molecule of O2 occupying an interstice of a low-density amorphous InGaZnO4 network (mass density 5.24 g/cm³), adjacent to a void, where the charge 0 state is a triplet O2 molecule with no metal bound to either O; HISS (remark: a learned potential made the glass; not checked against measurements, and a related check on crystals missed; one site in one model); effective electron correlation energy (U): -0.01 eV
O vacancy near the SiO2/4H-SiC(11-20) interface, layer: amorphous SiO2, distance from interface 2: 2.2 Å, bonded atoms: 2 Si; TASK (remark: one site in one model; not converged with the cell's size; the same calculation in HSE06 missed its lab check); effective correlation energy U_eff at charge state +1: -2.13 eV
O2 molecule at an interstitial site in amorphous InGaZnO with an In:Ga:Zn ratio of 5:1:3, at a site beside a void where it rests at charge 0 as a triplet O2 molecule, with O bonded to Zn at 2.40 Å, In at 2.62 Å, and O bonded to no metal; DFT-HSE06 (remark: a learned potential made the glass; not checked against measurements, and a related check on crystals missed; one site in one model); effective electron correlation energy (U): 0.09 eV
O2 molecule at an interstitial site in amorphous InGaZnO with an In:Ga:Zn ratio of 2:1:2, adjacent to a void, where the 0 charge state is a spin-triplet O2 molecule with one O coordinated to Zn at 2.45 Å and the other to no cation; HSE06 (relaxed in HSE06) (remark: a learned potential made the glass; not checked against measurements, and a related check on crystals missed; one site in one model; includes a lasting rearrangement of the glass); effective electron correlation energy (U): 0.41 eV
O interstitial in 2:1:3 (In:Ga:Zn) amorphous In-Ga-Zn oxide, at a site where it rests at charge 0 as a peroxide ion, with O bonded to Zn at 1.95 Å, Zn at 1.97 Å, Zn at 2.43 Å, and O bonded to Zn at 1.95 Å, In at 2.22 Å; DD-PBE0 (remark: a learned potential made the glass; not checked against measurements, and a related check on crystals missed; a single hole may be bound too weakly; one site in one model; a lower form of another sort isn't counted); effective electron correlation energy (U): -1.49 eV
self-trapped holes (peroxide, charge state +2) in amorphous In-Zn-O (In:Zn = 1:3), within a few Å of an O site at the valence band maximum, originally coordinated to three Zn (1.91, 2.06, 2.08 Å) and one In (2.15 Å); HSE06 (relaxed in HSE06) (remark: a learned potential made the glass; not checked against measurements, and a related check on crystals missed; one site in one model); effective electron correlation energy (U): -0.46 eV
V_O defect in the interface region of GeO2 on Ge(001), layer: amorphous GeO2, distance from interface 2: 4.9 Å, bonded atoms: 2 Ge; TASK (remark: one site in one model; not converged with the cell's size; the same calculation in HSE06 missed its lab check); effective correlation energy U_eff at charge state +1: -0.01 eV; effective correlation energy U_eff at charge state 0: 1.05 eV
molecular O2 interstitial defect in amorphous InGaO (In/Ga = 2/1), at a site beside a void where it rests at charge 0 as a triplet O2 molecule, with O bonded to In at 2.60 Å, and O bonded to In at 2.54 Å; DFT-r2SCAN (remark: a learned potential made the glass; not checked against measurements, and a related check on crystals missed; one site in one model; includes a lasting rearrangement of the glass); effective electron correlation energy (U): -0.54 eV